Computed values

monoclinic Au₂Sb (space group C2/m); r²SCAN; total DOS at the Fermi energy calculated with SOC: 0.37 per eV per atom
orthorhombic AuNb₂B₂ (space group Cmmm); r²SCAN; total DOS at the Fermi energy calculated with SOC: 0.36 per eV per atom
hexagonal SnAg₃ (space group P6̄m2); r²SCAN; total DOS at the Fermi energy calculated with SOC: 0.33 per eV per atom
monoclinic Pd₄Ti₂ZrSb₄ (space group Pm); r²SCAN; total DOS at the Fermi energy calculated with SOC: 0.24 per eV per atom
orthorhombic ordered Hf₀.₃Zr₀.₇ (space group Immm); r²SCAN; total DOS at the Fermi energy calculated with SOC: 1.08 per eV per atom; cohesive energy per atom with spin-orbit coupling (SOC): 5.66 eV/atom
YbIrO3 (space group Cmcm); r²SCAN; total DOS at the Fermi energy calculated with SOC: 0.82 per eV per atom
Ca2YTe3 (space group Immm); r2SCAN+rVV10; total DOS at the Fermi energy calculated with SOC: 0.35 per eV per atom
tetragonal Bi₃Pd₁₂Y (space group P4/mmm); r²SCAN; total DOS at the Fermi energy calculated with SOC: 0.49 per eV per atom
monoclinic Pt₃Pa₂Li (space group C2/m); r²SCAN; total DOS at the Fermi energy calculated with SOC: 0.89 per eV per atom
Mo4SnGeC2 (space group P-6m2); r²SCAN; total DOS at the Fermi energy calculated with SOC: 0.56 per eV per atom
monoclinic ThLi₅O₅ (space group C2/m); r²SCAN; total DOS at the Fermi energy calculated with SOC: 0.28 per eV per atom
Sr2Pt3In5 (space group Cmc21); r²SCAN; total DOS at the Fermi energy calculated with SOC: 0.49 per eV per atom